Simulation summary

| formula | space group | case | method | remark | result |
|---|---|---|---|---|---|
| MgZn5S5Se | R3m, #160 | - | r2SCANh | - | calculated maximum gap around the Fermi energy 2.795 eV; calculated electronic gap between occupied and empty levels 2.795 eV |
| Ag2CuInS4 | I-4, #82 | - | DFT-r2SCAN | - | formation energy per atom -0.33 eV atom⁻¹ |
| SrPd2Ga | P63/mmc, #194 | (10-10) facet, slab thickness = 11.3 Å | DFT-r2SCAN | - | calculated Eg 0.00 eV |
| antiperovskite MgCo3C | - | point defect Cu_Mg, dopant: Cu, 25% | DFT-HSE06 | doubtful: the run may have ended in a false, metastable or unconverged electronic or spin state | density of states N(E) averaged over approximately EF ± 0.4 eV 0.346 states/eV per atom; spin polarization near EF -48.65 %; total spin moment per cell 20.92 μ_B; maximum local spin moment 1.834 μ_B |
| Ag3In | C2/m, #12 | point defect N_i^{0}, supercell of 32 atoms, under indium-rich conditions | DFT-r2SCAN | - | defect formation enthalpy ΔHf 2.39 eV |
| Ti2IrGe2 | P4/mnc | (100) surface, 6.4 Å film | DFT-HSE06 | - | workfunction 3.98 eV |
| LiScAs2O7 | C2 | F substituting for O (site 1 of 4), 1 in 21 | r2SCAN+D3(BJ)-ATM | - | calculated maximum gap around the Fermi energy 3.285 eV; calculated electronic gap between occupied and empty levels 0.000 eV |
| ordered Cd0.8Zn0.2Se0.4Te0.6 | Imm2, #44 | - | BEEF-vdW | - | calculated minimum vertical band gap 0.562 eV |